Simulation summary

| crystal | space group | theory | result | lab value |
|---|---|---|---|---|
| TlSbF₄ | P2₁/m, monoclinic | HSE06 | formation energy -2.21 eV per atom | - |
| LuCsTe₂ | R-3m, rhombohedral | HSE06 | calculated least direct gap 2.65 eV | - |
| B2O3 | P32 | r2SCAN | density 3.18 g/cm³; energy above competing phases 51 meV/atom; cohesive energy 6.67 eV/atom | B2O3 (amorphous): density = 1.84 g/cm³ (commercial glass, from specific gravity); B2O3 (phase not stated): cohesive energy = 754.43 kcal/mol (single crystal, atomization enthalpy at 298.15 K) |
| Tl2BaTe2O8 | R-3m | PBE | density 6.03 g/cm³; energy above competing phases 55 meV/atom; cohesive energy 3.96 eV/atom | - |